Computed values

rev-vdW-DF2 run on SiH2N(C(CH3)(NCH(CH3)2))(CH(CH3)2) adsorbed on Ni/Si-terminated NiSi(010) (axes b < a < c) finished: shortest C–Si bond length between adsorbate and surface = 2.02 Å, shortest N–Si bond length between adsorbate and surface = 1.75 Å, shortest Si–Ni bond length between adsorbate and surface = 2.27 Å, shortest H–Ni bond length between adsorbate and surface = 1.64 Å, carbon–carbon bond length in the adsorbate = 1.53 Å, longest C–N bond in the adsorbed species = 1.50 Å
rev-vdW-DF2 run on CH₃CH₂CH₂ adsorbed on the Co/Si termination of CoSi₂(110) finished: shortest C–Si bond length between adsorbate and surface = 1.94 Å, r_max(C–C), adsorbate-internal bonds = 1.53 Å
rev-vdW-DF2 run on Si-terminated hexagonal MoSi₂(101̄1) with adsorbed CH₂CHCH finished: shortest C–Si bond length between adsorbate and surface = 1.88 Å, shortest C–Mo bond length between adsorbate and surface = 2.59 Å, longest C–H bond in the adsorbed species = 1.11 Å, r_max(C–C), adsorbate-internal bonds = 1.49 Å
rev-vdW-DF2 run on CHCHCCHC adsorbed on Si-terminated C49-TiSi2(021) (axes a < c < b) finished: shortest C–Si bond length between adsorbate and surface = 1.86 Å, shortest C–Ti bond length between adsorbate and surface = 2.17 Å, r_max(C–C), adsorbate-internal bonds = 1.47 Å, r(C–H) within the adsorbate = 1.10 Å
rev-vdW-DF2 run on CH₂CN adsorbed on the Si-terminated NiSi₂(111) surface finished: shortest C–Si bond length between adsorbate and surface = 2.06 Å, shortest N–Si bond length between adsorbate and surface = 1.97 Å, r(C–H) within the adsorbate = 1.10 Å, carbon–carbon bond length in the adsorbate = 1.41 Å, r(C–N) within the adsorbate = 1.18 Å